DFT results

near-interface oxygen vacancy in a-HfO2/a-In3GaZn2O8 (depth in a-HfO2 = 0.1 Å, relative to interface 1) was studied in HISS (remark: one site in one model; shallow levels aren't counted; a lower structure may be missing), where its only stable charge state within the gap of amorphous In3GaZn2O8 equals 2 e.